First-principles data

With PET-MAD-S 1.6 (machine-learned potential), we obtain for Sr3NBi [#221] a polycrystalline longitudinal sound velocity of 4.072 km s⁻¹, a shear sound speed (polycrystalline) of 2.540 km s⁻¹ and a Debye temperature from elastic constants of 272.9 K.
Calculations on Y3Ag3Ga8 [C2/m] with PBEsol yield a density of states N(E) averaged over approximately EF ± 0.4 eV of 0.292 states/eV per atom.
With PET-OMat-S (machine-learned potential), we obtain for SrAu2SiSe4 (010) [#23] (thickness t = 11.6 Å) a surface energy of 0.28 J m⁻².
With r2SCAN+SOC, we obtain for Sc substituting for Zr in ZrTiZnGa [I-4m2] (1 in 8) (remark: doubtful: it includes the strain energy of another functional's geometry) a substitution energy E_sub of -0.04 eV.